Simulation summary

## trigonal Ge2Te3 in P-31m, No. 162, temperature: 600, bands: hse06, carriers: electrons, doping: 19
r2SCAN's bands fitted to HSE06's (with spin-orbit coupling) results
energy gap Eg of the band structure used, at the HSE06+SOC level: 0.70 eV